{"compound": "SmGd₃Al₄O₁₂", "space_group": "Pm", "system": "(100)-oriented surface", "method": "r²SCAN", "E_surf [J/m^2]": 1.79}
{"compound": "Cu₂SiS₃", "space_group": "P2₁/c", "system": "(011)-oriented surface", "method": "r²SCAN", "E_surf [J/m^2]": 0.37}
{"compound": "W2GaC", "space_group": "P63/mmc", "system": "(20-21) surface", "method": "r²SCAN", "E_surf [J/m^2]": 1.78}
{"compound": "Ni₆GaSi", "space_group": "P4/mmm", "system": "(112)-oriented surface", "method": "r²SCAN", "E_surf [J/m^2]": 1.97}
{"compound": "V2P", "space_group": "Pnma", "system": "(001) surface", "method": "r²SCAN", "E_surf [J/m^2]": 2.32}
{"compound": "Ba2ZnTeO6", "space_group": "Fm-3m", "system": "(100) surface", "method": "r²SCAN", "E_surf [J/m^2]": 1.19}
{"compound": "SNAS (Sr₃Al₃NbSi₂O₁₄)", "system": "(202̄1)-oriented surface", "method": "r²SCAN", "remark": "may be polar", "E_surf [J/m^2]": 1.39}
{"compound": "Cr2B", "space_group": "I4/mcm", "system": "(321) surface, no spin", "method": "r²SCAN", "E_surf [J/m^2]": 3.90}
{"compound": "KPbBP₂O₈", "space_group": "Cc", "system": "(110)-oriented surface", "method": "r²SCAN", "E_surf [J/m^2]": 0.61}
{"compound": "Cs₂ZnZrSe₄", "space_group": "Fddd", "system": "(013)-oriented surface", "method": "r²SCAN+rVV10", "E_surf [J/m^2]": 0.25}
{"compound": "Ba₃Cu₄As₄", "space_group": "C2/m", "system": "(201)-oriented surface", "method": "r²SCAN", "E_surf [J/m^2]": 0.66}
{"compound": "Pd₄Cu₃", "space_group": "C2/m", "system": "(100)-oriented surface", "method": "r²SCAN", "E_surf [J/m^2]": 1.66}
{"compound": "Cu₂SiTe₃", "space_group": "Cc", "system": "(001)-oriented surface", "method": "r²SCAN+rVV10", "remark": "may be polar", "E_surf [J/m^2]": 0.52}
{"compound": "AgTe5", "space_group": "Cmcm", "system": "(011) surface", "method": "r²SCAN+rVV10", "remark": "perhaps lowered by a distortion", "E_surf [J/m^2]": 0.36}
{"compound": "Y₂FeCrO₆", "space_group": "P2₁/c", "system": "(010)-oriented surface", "method": "r²SCAN+U", "E_surf [J/m^2]": 1.65}
{"compound": "VSbO₅", "space_group": "Cc", "system": "(100)-oriented surface", "method": "r²SCAN", "remark": "may be polar", "E_surf [J/m^2]": 0.60}
{"compound": "L12 NbRu₃", "system": "(111)-oriented surface", "method": "r²SCAN", "E_surf [J/m^2]": 2.41}
{"compound": "TiW₂Re", "space_group": "F4̄3m", "system": "(221)-oriented surface", "method": "r²SCAN", "E_surf [J/m^2]": 3.58}
{"compound": "Hf₂ZnN", "space_group": "Cmcm", "system": "(150)-oriented surface", "method": "r²SCAN", "E_surf [J/m^2]": 1.75}
{"compound": "HoRh₃Ge₇", "space_group": "R3̄c", "system": "(101̄4)-oriented surface", "method": "r²SCAN+rVV10", "E_surf [J/m^2]": 1.58}
{"compound": "Ti2SnO6", "space_group": "P42/mnm", "system": "(100) surface", "method": "r²SCAN", "E_surf [J/m^2]": 1.03}
{"compound": "YAuIn₂", "space_group": "Cmcm", "system": "(112)-oriented surface", "method": "r²SCAN", "E_surf [J/m^2]": 0.87}
{"compound": "ordered Sr₀.₅Ca₀.₅TiO₃", "space_group": "Cmcm", "system": "(101)-oriented surface", "method": "r²SCAN+rVV10", "E_surf [J/m^2]": 1.31}
{"compound": "Ag2CdSiTe3S", "space_group": "Cm", "system": "(001) surface", "method": "r²SCAN", "E_surf [J/m^2]": 0.24}
{"compound": "Sr3Ga4O9", "space_group": "Cmm2", "system": "(100) surface", "method": "r²SCAN", "E_surf [J/m^2]": 1.31}
{"compound": "ScHf3", "space_group": "Cmcm", "system": "(112) surface", "method": "r²SCAN", "E_surf [J/m^2]": 1.99}
{"compound": "Na3BiO4", "space_group": "P2/c", "system": "(010) surface", "method": "r²SCAN", "E_surf [J/m^2]": 0.69}
{"compound": "CuV₂O₆", "space_group": "P1̄", "system": "(101)-oriented surface", "method": "r²SCAN", "E_surf [J/m^2]": 0.44}
{"compound": "Pr₂CuSi₂", "space_group": "C2/m", "system": "(100)-oriented surface", "method": "r²SCAN", "E_surf [J/m^2]": 1.11}
{"compound": "BaIn4Se7", "space_group": "Pmn21", "system": "(101) surface", "method": "r²SCAN+rVV10", "E_surf [J/m^2]": 0.53}
{"compound": "Hf₄GaSi", "space_group": "P4/mcc", "system": "(332)-oriented surface", "method": "r²SCAN", "E_surf [J/m^2]": 2.20}
{"compound": "SrGa₂S₄", "space_group": "Fddd", "system": "(001)-oriented surface", "method": "r²SCAN", "E_surf [J/m^2]": 0.53}